| Compound | Space group | Case | Method | Remark | Surface energy γ [J/m2] |
|---|---|---|---|---|---|
| Mn-Al compound MnAl$_{2}$ | Fddd | (010)-oriented surface, 9.8 Å thin film | r²SCAN | doubtful | 1.6 |
| TlCdSbBr$_{6}$ | P312 | (11$\bar{2}$0)-oriented surface, 14.3 Å thin film | PBEsol | - | 0.1 |